{"compound": "zinc-blende Sn0.5Si0.5", "method": "r2SCAN+rVV10", "V/N [A^3/atom]": 27.0}
{"compound": "HgF", "space_group": "I4/mmm", "method": "HSE06+D3", "theoretical E_gap [eV]": 2.42}